Calculated properties

Task: estimate the r2SCAN+rVV10 shifted to the HSE06 gap result for AgSeO₃ [C2/m].
Answer: principal refractive index at 589 nm (4° from a) 1.04, n (E ∥ b, λ = 589 nm) 1.94 and refractive index at 589 nm for light polarized nearly perpendicular to the ab plane 2.02

Q: What does r2SCAN shifted to the HSE06 gap with spin–orbit coupling give for AgBiMo₂O₈ [I4̄m2]?
A: The refractive index at 589 nm (E ⊥ c) is 2.20 and the index of refraction along c at a wavelength of 589 nm is 2.38.

Q: What does r2SCAN+rVV10 shifted to the HSE06 gap give for Sr₂GaAlSe₅ [Cmc2₁]?
A: The refractive index at 589 nm for light polarized along a is 2.70, the n (E ∥ b, λ = 589 nm) is 2.57 and the index of refraction along c at a wavelength of 589 nm is 2.74.

Q: What does r2SCAN+rVV10 shifted to the HSE06 gap give for RbCdCl₂F [P4/mmm]?
A: The refractive index at 589 nm (E ⊥ c) is 1.74 and the index of refraction along c at a wavelength of 589 nm is 1.65.